First-principles data

Q: What does HSE06 ΔSCF on r2SCAN+rVV10 geometries give for a C atom (bonded to 2 H, N and C; one of 4 alike) of intact adsorbed Zr(NEtMe)4 on hydroxylated (-111) surface of monoclinic ZrO2 with 4.5 bridging OH groups per nm² (adsorption density 0.75 nm⁻²) (remark: not checked against measurements; a bond of the surface opens)?
A: The core-level C 1s binding-energy shift (relative to C bonded to 2 H, N and C in gaseous Zr(NEtMe)4) is -0.91 eV.

Q: What does PBEsol ΔSCF on r2SCAN+rVV10 geometries give for a surface Hf atom (bonded to 4 F and 4 O; 2.2 Å below the adsorbate-free surface's top heavy atom) beside intact adsorbed H2S on fluorinated monoclinic HfO2(-111), with 18.3 F per nm² (coverage 0.76 per nm²) (remark: its lab check passed, but had no case like this; the surface is metastable, as it has a lower form; its calibration, in a metal, may not carry over; a bond of the surface opens; less sure for a transition metal in a compound)?
A: The core-level Hf 4f7/2 binding energy (from the vacuum level of the adsorbate-free surface, calibrated to one measured line) is 24.25 eV.

Task: estimate the HSE06 at r2SCAN's lattice result for a nearest-neighbor Si_Al–V_O pair in theta-Al2O3 (defect charge +1, O site with CN = 3, C1 point symmetry).
Answer: mean distance from Si to 3 O neighbours (for the defect's Si) 1.697 Å

Q: What does rev-vdW-DF2 give for NH3 adsorbate on Al/Cu-terminated η2-CuAl(001) slab (axes b < c < a)?
A: The shortest bond from adsorbate N to surface Al is 2.05 Å and the N-H bond length within the adsorbate is 1.03 Å.

Q: What does r2SCAN ΔSCF on r2SCAN+rVV10 geometries give for a surface O atom (bonded to Si, and to Sb of the adsorbate; 0.4 Å below the adsorbate-free surface's top heavy atom; one of 2 alike) beside the adsorbed product of the step O-H* + O-SbCl2* → (O)2SbCl* + HCl (earlier: SbCl3 binds at O-H and loses Cl as HCl) on non-crystalline SiO2 carrying 4.1 OH per nm² of surface (adsorption density 0.69 nm⁻²) (remark: its lab check passed, but had no case like this; one small patch, and a learned potential made the glass; the surface is metastable, as it has a lower form; the product may have lower forms; less sure, as electrons probably drifted into a level that the hole pulls down)?
A: The core-level O 1s binding energy (from the vacuum level of the adsorbate-free surface, calibrated to one measured line) is 537.42 eV, the core-level O 1s binding-energy shift (relative to the substrate's own line) is -0.79 eV and the final-state (screening) part of the O 1s shift (relative to the substrate's own line) is -0.50 eV.

Task: estimate the RPBE + harmonic transition-state theory on rescaled rev-vdW-DF2 geometries and vibrations result for outward N diffusion at Ru(10-10) (most weakly bound atom of a 10.1 atoms/nm² N adlayer (7 per cell), the rest remaining adsorbed, from its most stable site at a depth of 2.15–4.3 Å to its most stable subsurface site within 2.15 Å of the surface) (remark: not checked against measurements; the saddle leads to a state with another adatom moved).
Answer: log10 of the rate constant in s⁻¹ (200 °C) 2.8, log10 of the rate constant in s⁻¹ (300 °C) 4.5 and log10 of the rate constant in s⁻¹ (400 °C) 5.8

Task: estimate the PBEsol on r2SCAN geometries result for the Sc_Os defect in Os (P6_3/mmc) (remark: not checked against measurements).
Answer: solution energy (against bulk Sc) 0.01 eV

Task: estimate the rev-vdW-DF2 result for an ordered monolayer of the carboxylic acid C12H24O3 (R-COOH → RCOO* + ½ H2, R = 11-hydroxyundecyl) on bare Rh(111) (5.36 molecules per nm², 1 per cell) (remark: this kind of calculation missed its lab check; such tilts were far too large).
Answer: tilt of the tails from the surface normal 12 degrees

Q: What does DFT-HSE06 give for As substituting for Al near the interface of Al2O3 with the cation-terminated In0.5Ga0.5As(001) surface (5.8 Å into the amorphous Al2O3 from interface 1, the upper cation-terminated (001) face of In0.5Ga0.5As against Al2O3, at a site bonded to 5 O) (remark: one site in one model; one charge is only metastable; includes a wider rearrangement of the stack; not converged with the cell's size; this method missed its lab check; includes rebonding)?
A: The mass-weighted displacement ΔQ between the charge states (+1/0) is 19.7 amu^½ Å.

Task: estimate the DFT-HSE06 result for a nearest-neighbor Al_Si–Al_Si pair in diamond cubic Si (total magnetic moment 0 μB for q = 0 and 1 μB for q = -1).
Answer: transition level above valence band (0/-1) 0.47 eV and transition level below conduction band (0/-1) 0.66 eV

Task: estimate the DFT-r2SCAN result for a Ga atom (bonded to 4 O; 3.34 Å from the defect) at two interstitial H from a split H2 (charge 0; as one H on metal and a hydroxyl; the metals nearest to either H are Zn at 1.7 Å, Zn at 1.7 Å, Zn at 2.3 Å, Ga at 2.4 Å and Ga at 2.6 Å) in amorphous InGaZnO4 of low density (5.53 g/cm³) (remark: not checked against measurements; a learned potential made the glass; with the core hole its sign may differ).
Answer: initial-state Ga 1s binding-energy shift (relative to its element's mean in the defect-free film) -0.69 eV and initial-state Ga 1s binding-energy shift (relative to the same atom without the defect) -0.33 eV

Task: estimate the r2SCAN+rVV10 result for a C atom (bonded to 3 H and C; one of 8 alike) of intact adsorbed Hf(NEt2)4 on bare Mo(110) surface (adsorption density 0.65 nm⁻²).
Answer: shortest bond length C-H 1.09 Å, longest bond length C-H 1.10 Å, bond length C-C 1.51 Å and height above the adsorbate-free surface's top heavy atom 3.3 Å

Task: estimate the HSE06//r2SCAN+rVV10 result for the removal of one surface atom as NH3(g) on β-Si3N4(0001) with 6.0 OH and 6.0 NH per nm², after adsorbing 2.7 HF per nm² (1.50 nm² cell) (remark: not checked against measurements; a rebuilt layer, which a real surface needn't reach; an upper bound; the starting surface has a lower form).
Answer: removal energy (at the easiest site found, with any ligands taken from the surface) 0.41 eV

Task: estimate the HSE06 ΔSCF on r2SCAN geometries result for a nearest-neighbor Ga_Ge–F_i pair in diamond-cubic Ge (at the measured lattice, charge 0, atom: Ge with 1 F at 1.86 Å and 3 Ge at 2.42 to 2.43 Å, 1.9 Å from the defect) (remark: such values missed their lab check; one k-point can split like atoms by about 0.3 eV).
Answer: core-level Ge 2p binding-energy shift (relative to the perfect crystal) 0.77 eV

Task: estimate the HSE06 on r2SCAN geometries result for Te on Sb's site at the Al core of the 30° Shockley partial in AlSb (F-43m) (Burgers vector 1/6⟨112⟩, line along ⟨110⟩, glide plane (111), core structure: glide set, with its core atoms paired along the line, one defect per 17.5 Å of line) (remark: the same calculation in r2SCAN missed its lab check in Si; includes the potential of a charged line, which depends on the cell).
Answer: binding energy to the dislocation (positive if they attract, charge +1) 0.35 eV

Q: What does DFT-HSE06 give for S on N's site next to Ti on Al's site in wurtzite AlN (P63mc) (charge 0, spin 1, about C3v symmetry, nucleus: Al with 3 N at 1.85 to 1.87 Å and 1 S at 2.20 Å, 3.76 Å from the atom with the most spin, mean of 3 alike)?
A: The quadrupole coupling eQVzz/h of ²⁷Al is 9.63 MHz, the field-gradient asymmetry η is 0.34, the net spin on the atom (in its Voronoi cell) is 0.014 electrons, the net s spin on the atom (in its PAW sphere) is 0.002 electrons, the net p spin on the atom (in its PAW sphere) is 0.005 electrons and the net d spin on the atom (in its PAW sphere) is 0.001 electrons.